Calculated properties

Compound, Space group, Theory, Magnetic moment per atom [μ_B/atom]
Hf2TcCo, Fm-3m, DFT-r2SCAN, 0.00
LiMgPdSn-type VFeCoAl, -, DFT-r2SCAN, 0.00
Li2Cd2O3, C2/m, DFT-r2SCAN, 0.00
Nb5Cu4Si4, I4/m, DFT-r2SCAN, 0.00
zinc hexafluorotitanate (ZnTiF6), R-3, DFT-r2SCAN, 0.00
Zr3HgO, Cmcm, DFT-r2SCAN, 0.00
Fe3InSn2, P6/mmm, r2SCAN+rVV10, 0.00
RbSrBO3, P213, DFT-r2SCAN, 0.00
Cu3Au-type Ni3Sn, -, DFT-r2SCAN, 0.00
NaSbTeO6, P-31c, DFT-r2SCAN, 0.00
monoclinic potassium hexafluoroyttrate, -, r2SCAN+rVV10, 0.00
chalcopyrite zinc silicon phosphide, -, DFT-r2SCAN, 0.00